First-principles data

AuPtRhTi (I-4m2, no. 119) by HSE06 hybrid DFT (remark: doubtful: it includes the strain energy of another functional's geometry) → E_form -0.71 eV atom⁻¹
Cs3I6La (P42/m, no. 84), Se incorporated on the I sublattice (Se_I) (5-fold site), on 1 of 24 sublattice sites by r²SCAN+D4 → M_tot per cell 1 Bohr magnetons, largest local spin magnetic moment μ_spin 0.649 Bohr magnetons
NiPd2Sc4Zn (R-3m, no. 166), (11-20) surface, 9.2 Å slab by optPBE-vdW → work function φ 3.64 eV
ordered MoS0.25Te1.75 (P1, no. 1), neutral Mo vacancy defect (v_Mo) (site 4 of 4), 24 atoms per supercell, pure elements as reference by N12 (remark: doubtful: it includes the strain energy of another functional's geometry) → formation energy 3.63 eV